Simulation summary

| crystal | symmetry | method | band gap Eg including spin-orbit coupling (r2SCAN) [eV] |
|---|---|---|---|
| Be(BH4)2 | C2/c | r2SCAN with spin–orbit coupling | 6.93 |
| NbVCo2Ge2 | Pm | r2SCAN with spin–orbit coupling | 0.93 |
| KPbSCl | R3m | r2SCAN with spin–orbit coupling | 2.27 |
| RbLi3Se2 | C2/m | r2SCAN with spin–orbit coupling | 3.16 |